Calculations on HfAgSi2 (P4/nmm) with PET-OMat-S (machine-learned potential) yield a formation energy of -0.28 eV/atom.
Calculations on Cs2PbZn2S4 (C2/m) with r2SCAN yield a formation energy of -1.07 eV/atom.
With r2SCAN, we obtain for Au2ZnSnS4 (I-42m) a formation energy of -0.31 eV/atom.
With PBEsol, we obtain for NiPt2Rh21 (Immm) a formation energy of 0.01 eV/atom.
Calculations on AlLaNi (P-6m2) with RPA@r²SCAN yield a formation energy of -0.37 eV/atom.
Calculations on LuNSc2Zn (P4/mmm) with r2SCAN yield a formation energy of -1.06 eV/atom.
Calculations on C32H34N2O2S2 (P-1) with r²SCAN+rVV10 yield a formation energy of -0.14 eV/atom.
Calculations on BiPOS2 (P4/nmm) with BEEF-vdW yield a formation energy of -0.44 eV/atom.
Calculations on F6Fr2Ni (Fm-3m) with HSE06 yield a formation energy of -2.30 eV/atom.
With PBEsol, we obtain for Si13C (Imm2) a formation energy of 0.09 eV/atom.
Calculations on O6PbSr2Ti (P4mm) with PBEsol yield a formation energy of -2.47 eV/atom.
With PBEsol, we obtain for Cd3CeLaPb3 (P-4m2) a formation energy of -0.37 eV/atom.
With N12, we obtain for CoIrPtTi (P4_222) (remark: doubtful: it includes the strain energy of another functional's geometry) a formation energy of -0.32 eV/atom.
With LDA, we obtain for Pb4Se4SnTe (R3m) (remark: doubtful: it includes the strain energy of another functional's geometry) a formation energy of -0.52 eV/atom.
Calculations on GeS2Se2Zn3 (Cmmm) with LDA (remark: doubtful: it includes the strain energy of another functional's geometry) yield a formation energy of -0.44 eV/atom.
With LDA+SOC, we obtain for GeIrTi (Pnma) (remark: doubtful: it includes the strain energy of another functional's geometry) a formation energy of -0.74 eV/atom.
Calculations on AsC2Cr4Ge (P-6m2) with r2SCAN yield a formation energy of -0.06 eV/atom.
Calculations on lithium hexafluoromolybdate(IV) (Li2MoF6) (P312) with r2SCAN yield a formation energy of -2.92 eV/atom.
Calculations on BaCoLaMg2 (P4/mmm) with HSE06 (remark: doubtful: it includes the strain energy of another functional's geometry) yield a formation energy of 0.04 eV/atom.
Calculations on As3Bi2Ga4In (R3m) with SOGGA (remark: doubtful: it includes the strain energy of another functional's geometry) yield a formation energy of -0.05 eV/atom.
With TM, we obtain for AuBiSn (P-43m) (remark: doubtful: it includes the strain energy of another functional's geometry) a formation energy of -0.05 eV/atom.
Calculations on Tl2Sc2As2O (I4/mmm) with LDA (remark: doubtful: it includes the strain energy of another functional's geometry) yield a formation energy of -1.35 eV/atom.
With r2SCAN, we obtain for Al3Ba2FeO8 (P3) a formation energy of -3.00 eV/atom.
With HSE06, we obtain for Au3Sb (Pm-3m) a formation energy of 0.07 eV/atom.
With PBEsol, we obtain for As2In5P2Sb (P1) (56% unlike-species pairs, P1 ordering) a formation energy of -0.17 eV/atom.
With MACE-MPA-0 (machine-learned potential), we obtain for CrRh2Sn (Fm-3m) a formation energy of -0.29 eV/atom.
Calculations on Ir4La2NOSi4 (P4/mmm) with vdW-DF-cx (remark: doubtful: it includes the strain energy of another functional's geometry) yield a formation energy of -1.30 eV/atom.
With SevenNet-0 (machine-learned potential), we obtain for AgSe2Y (P-42_1m) a formation energy of -1.24 eV/atom.
With PBEsol, we obtain for defect chalcopyrite HgIn2Te4 a formation energy of -0.26 eV/atom.
With HSE06, we obtain for GaInO3 (C2/c) a formation energy of -1.84 eV/atom.
With LDA, we obtain for AlMnNbNi (F-43m) a formation energy of -0.28 eV/atom.
Calculations on Pb2CdSnSe4 (Cmmm) with PET-MAD-S 1.6 (machine-learned potential) yield a formation energy of -0.58 eV/atom.